amorphous In-Ga-Zn oxide (In:Ga:Zn = 1:1:4), Zn atom (bonded to 4 O at 1.90 to 2.10 Å) (the lower in coupling of 2 such), defect-free, quenched sample 2 by r²SCAN with semicore states (remark: such values missed their lab check; a learned potential made the glass; the sign means little, as η is near 1) => quadrupole coupling C_Q of ⁶⁷Zn -23.4 MHz
Si–N bond-breaking reaction of Si(NH₂)₂(OH)-NHSiH₃ (a cluster representing silicon nitride) with F⁻ and NH₄⁺ in water, 3 further explicit waters, etchant at 1 mol/L, its parts already together, associative path by ωB97M-V/SMD//B3LYP-D4 (remark: this method missed its lab check; the change with temperature is unreliable; probably overstates the barrier, as another protonated group would leave first; ωB97M-V's Si-N barriers are far below those from measured etch rates) => Gibbs energy barrier at 80 °C (largest rise from the reactants or any minimum reached first) 56.1 kJ/mol, log10 of the Eyring rate per bond in s⁻¹ (80 °C, 1 mol/L of preassociated etchant) 4.6
gas-phase dissociative ionization e⁻ + WMe6 → WMe5⁺ + CH3 + 2 e⁻ by PBE0-D3(BJ)//ωB97X-D3(BJ) (remark: not checked against measurements) => thermochemical threshold energy at 0 K 7.89 eV
wurtzite GaN co-doped with Ca (8.33% of cation sites) and Hf (8.33% of cation sites), (0001) film at +2% biaxial strain, one quasi-random Ga40Ca4Hf4N48 cell by r²SCAN+rVV10 => volume per cation site 24.68 Å³, c/a ratio 1.547, mean internal parameter u 0.3884, mean in-plane stress (positive if tensile) 6.6 GPa
dehydrated amorphous SiO₂ surface exposing strained silicon atoms and bearing 1.4 free OH groups per square nanometer, N atom (bonded to 3 C; one of 2 alike) of intact adsorbed 1,3-dimethylimidazol-2-ylidene, coverage 0.69 per nm² by r²SCAN+rVV10 (remark: one small patch, and a learned potential made the glass; the surface is metastable, as it has a lower form) => shortest bond length N-C 1.35 Å, longest bond length N-C 1.46 Å, height above the adsorbate-free surface's top heavy atom 1.0 Å
3C-SiC, vacancy-O pair (VSi–OC), 3C polytype, charge 0, spin 1, about C3v symmetry, nucleus: Si with 4 C at 1.88 to 1.89 Å, 4.65 Å from the atom with the most spin, mean of 3 alike by PBEsol on HSE06 geometries => net spin on the atom (in its Voronoi cell) 0.004 electrons
gas-phase dissociative ionization e⁻ + PhNMe2 → C8H10N (SMILES [CH2]N(C)c1ccccc1) + H⁺ + 2 e⁻, parent molecule: N,N-dimethylaniline by PBE0-D3(BJ)//ωB97X-D3(BJ) => thermochemical threshold energy at 0 K 17.31 eV
the second intermediate in the aqueous cleavage of the Si-N bond of Si(OH)3-NHSiH3 (a cluster model of silicon nitride) by HF2⁻ with NH4⁺, 3 further explicit waters, etchant at 1 mol/L, its parts already together, associative path; at this point: adduct by B3LYP-D4/C-PCM => Si-N distance (bond to the leaving group) 2.059 Å, Si-F distance (new bond) 1.690 Å, angle between the new bond and the bond to the leaving group 175 degrees
Pbcn Hf₀.₅Zr₀.₅O₂ (111) slab in vacuum (5 cation layers), indexed on a 4.9 × 5.7 × 5.2 Å cell, Hf and Zr in alternate planes, with 2 H2O taken up on each face per 48 Å² cell by r²SCAN+rVV10 (remark: not checked against measurements; sensitive to the arrangement of H) => mean bond length in cation layer 1 (counted from the face with the higher vacuum level) 2.081 Å, mean bond length in cation layer 2 (counted from the face with the higher vacuum level) 2.089 Å, mean bond length in cation layer 3 (counted from the face with the higher vacuum level) 2.088 Å, mean bond length in cation layer 4 (counted from the face with the higher vacuum level) 2.089 Å, mean bond length in cation layer 5 (counted from the face with the higher vacuum level) 2.083 Å
gas-phase reaction C6H5NH2 + Si(OCH3)(OSiH3)3 → CH3OH + Si(OSiH3)3(NHC6H5), second reactant: a molecular model of a methoxy group; surface modeled: silica by transition-state theory with Eckart tunneling on PBE0-D3(BJ)//ωB97X-D3(BJ) (remark: not checked against measurements) => log10 of the rate constant in cm³ molecule⁻¹ s⁻¹ (100 °C, high-pressure limit) -36.3, log10 of the rate constant in cm³ molecule⁻¹ s⁻¹ (200 °C, high-pressure limit) -32.5, log10 of the rate constant in cm³ molecule⁻¹ s⁻¹ (300 °C, high-pressure limit) -30.0, log10 of the rate constant in cm³ molecule⁻¹ s⁻¹ (400 °C, high-pressure limit) -28.1
gas-phase DEA channel Sn(GeH₃)Cl₃ + e⁻ → SnCl₃⁻ + GeH₃ by B2GP-PLYP-D3(BJ)//ωB97X-D3(BJ) (remark: not checked against measurements) => thermochemical threshold energy at 0 K -1.39 eV
clean GaN (112̄0) facet, reaction In (adatom) + Ga (top layer) → In (top layer) + Ga (adatom) (incorporation of an adatom), 1.14 nm² cell by r²SCAN+rVV10 (remark: not checked against measurements; includes a rearrangement of the surface) => incorporation energy (negative if favourable) 1.09 eV
Ni(iPr-amd)2 adsorbed on Ni-terminated δ-Ni2Si(100) (axes b < a < c), iPr-amd: N,N'-diisopropylacetamidinate by rev-vdW-DF2 (remark: this method missed its lab check) => adsorption energy (negative if bound) -3.20 eV, formation energy (against Ni(s), CH4(g), NH3(g) and H2(g)) 11.79 eV
a (100) superlattice of rutile TiO2 and HfO2, 5 and 1 cation planes in turn, stress-free, space group P2, the ideal rutile cell's axes by PBEsol (remark: the same calculation in r2SCAN+rVV10 missed its lab check; the rutile cell can't hold a distortion that may lower it; functionals disagree on whether it's polar; the cell is polar, so this may be a frozen ferroelectric's response; undoped rutile TiO2 comes out much too soft) => soft-mode frequency along a 140 cm-1, soft-mode frequency along b 150 cm-1, soft-mode frequency along c 162 cm-1, soft-mode share of the ionic permittivity along a 0.19, soft-mode share of the ionic permittivity along b 0.56, soft-mode share of the ionic permittivity along c 0.24
SiH₄(ads) on C54-TiSi₂(111) (Si-term., 7.3 Cl/nm² preadsorbed), 1.36 nm² cell by RPBE//rev-vdW-DF2 (remark: the same calculation in rev-vdW-DF2 missed its lab check on clean surfaces; the surface itself rearranges; the layer rearranges into a lower form than its reference; may include a further rebuilding of the surface) => adsorption energy (negative if bound) 0.15 eV
gas-phase dissociative ionization e⁻ + nPrCHO → CH2CHO + C2H5⁺ + 2 e⁻, parent molecule: butanal by PBE0-D3(BJ)//ωB97X-D3(BJ) => thermochemical threshold energy at 0 K 11.49 eV
an adlayer of CH2CHCHCH2 on Ru(10-15), 1.35 nm² cell by rev-vdW-DF2 => work function (3.0 per nm²) 3.81 eV, mean Bader charge per adsorbate (3.0 per nm²) -0.53 e, work function (3.7 per nm²) 3.91 eV, mean Bader charge per adsorbate (3.7 per nm²) -0.47 e, work function (4.4 per nm²) 3.97 eV, mean Bader charge per adsorbate (4.4 per nm²) -0.46 e
the aqueous cleavage of the Ga-O bond of Ga(OH)2(H2O)-OGa(OH)2(H2O) (a cluster model of Ga2O3) by HF2⁻ with NH4⁺, 3 further explicit waters, etchant at 1 mol/L, its parts already together, a path on which the metal first binds the new group by ωB97M-V/SMD//B3LYP-D4 (remark: this method missed its lab check; includes the metal's uptake of water; the metal may hold too few waters; forms with a further bridge, which can be much lower, were left out) => electronic energy of the product complex relative to the separated reactants -116.8 kJ/mol
the gas-phase dissociation AlMe3(AsH3) → AlMe2(AsH3) + CH3 by PBE0-D3(BJ)//ωB97X-D3(BJ) (remark: not checked against measurements) => bond dissociation energy at 0 K 3.39 eV
cubic diamond (C), F substitutional (FC), net spin 1 μB at charge +2 and 0 μB at charge +1 by HISS (remark: may be a broken-symmetry spin state) => mass-weighted displacement ΔQ between the charge states (+2/+1) 1.68 amu^½ Å, largest displacement of an atom between the charge states (+2/+1) 0.35 Å
adsorbate-free Au(111) surface, ordered monolayer of the thiol C18H38S (R-SH → RS* + ½ H2, R = octadecyl) by rev-vdW-DF2 (remark: not checked against measurements; without the metal adatoms that real thiolates bind; without the herringbone reconstruction; a small difference, which magnifies errors) => reaction energy per added molecule (on going from 3.92 to 4.58 per nm², negative if favourable) -2.0 eV, reaction energy per added molecule (on going from 4.58 to 5.49 per nm², negative if favourable) -1.3 eV
H loss from cyclo[CH₂CH₂CH₂CH₂CH]* to the surface, giving cyclo[CH₂CH₂CH₂CHCH]* + H*, on Mo(321) by r²SCAN+rVV10//rev-vdW-DF2 (remark: not checked against measurements) => reaction energy (each species adsorbed separately) -0.50 eV
dissociation of adsorbed C₂H₂ into CHC* and H* on Si-terminated NiSi₂(111) by RPBE//rev-vdW-DF2 => activation barrier from the adsorbed reactant 1.51 eV, energy of the transition state relative to the gas-phase reactant 0.23 eV
amorphous indium gallium zinc oxide with an atomic ratio of In:Ga:Zn = 1:4:1, O atom (neighbours Ga at 1.86 Å (which has 4 O), Ga at 1.88 Å (4 O), Ga at 1.92 Å (4 O)), defect-free, quenched sample 2 by r²SCAN ΔSCF (remark: not checked against measurements; a learned potential made the glass) => core-level O 1s binding-energy shift (relative to its element's mean in the defect-free film) 0.46 eV
P42/nmc HfO₂ containing 6.25 cation% Sn and non-compensating O vacancies on 1.56% of the O sublattice, stress-free, one quasi-random Hf30Sn2O63 cell by r²SCAN+rVV10 (remark: not checked against measurements; the tetragonal cell is distorted, and is tetragonal only on average) => mean optical permittivity 4.80
RhAl [Pm-3m], free-standing 2.95 nm thick (110) film, 14 atomic layers by PBEsol on rescaled r²SCAN geometries (remark: not checked against measurements) => excess energy over the bulk crystal (0 K) 0.112 eV/atom, excess energy per nominal surface area (0 K) 2.01 J/m²
gas-phase ion-pair formation e⁻ + SiMeCl → SiMe⁺ + Cl⁻ + e⁻ by B2GP-PLYP-D3(BJ)//ωB97X-D3(BJ) (remark: not checked against measurements) => thermochemical threshold energy at 0 K 7.92 eV
*Al(CH₃CH(CH₂)CH₃)3I + *ScI₂ → *Al(CH₃CH(CH₂)CH₃)2I + *Sc(CH₃CH(CH₂)CH₃)I2 over Al₃Sc(111) (Al/Sc-terminated) by optB88-vdW//rev-vdW-DF2 (remark: this method puts whole depositions too far uphill; an adsorbate has partly split) => reaction energy (each species adsorbed separately) -0.79 eV
rutile SnO₂, Co-for-Sn substitution (CoSn) by r²SCAN with HSE06 band edges (remark: less sure for a partly filled d or f shell; the host's gap may be too narrow; this method missed its lab check) => transition level above valence band (+1/0) 0.82 eV, transition level below conduction band (+1/0) 2.04 eV, transition level above valence band (0/-1) 2.01 eV, transition level below conduction band (0/-1) 0.84 eV
regular Si–O bond near the a-SiO₂/a-InGaZnO₄ interface (model 2), 2.1 Å into the amorphous SiO2 from interface 1, total charge 0, reaction: Si-O + a free H atom → Si• + H-O by r2SCAN (remark: one path at one site in one model; an end point may not be fully relaxed; a higher saddle may be missing; more than one step, with one saddle converged; the path dips below its end; not checked against measurements) => reverse barrier 0.42 eV
W(110) (clean surface), reaction Ru(EtCp)2 → Ru(EtCp)* + EtCp* (Ru(EtCp)2 = bis(ethylcyclopentadienyl)ruthenium) at a full inhibitor layer of butylphosphonic acid (bound by BuPO3H2 → PC4H10O3* + ½ H2; 5.4 per nm²), less one molecule per cell,, 1.48 nm² cell, gas at 10 Pa by transition-state theory on optB88-vdW//r²SCAN+rVV10 (remark: not checked against measurements; from a constrained structure, not a true saddle; the final products' energy is unknown; the inhibitors move aside, over an unknown barrier; the reference layer relaxed to a lower form; with estimated vibrations) => log10 of the net rate per site in s⁻¹, ignoring competing reactions (150 °C) -107.3, log10 of the net rate per site in s⁻¹, ignoring competing reactions (250 °C) -87.1, log10 of the net rate per site in s⁻¹, ignoring competing reactions (350 °C) -73.4
Cu₂O [Pn3̄m, cubic], Mo-for-Cu substitution (MoCu) by r²SCAN with HSE06 band edges (remark: spin-orbit coupling matters here, and is left out; less sure for a partly filled d or f shell) => transition level above valence band (+1/0) 1.03 eV, transition level below conduction band (+1/0) 1.00 eV, transition level above valence band (0/-1) 1.74 eV, transition level below conduction band (0/-1) 0.30 eV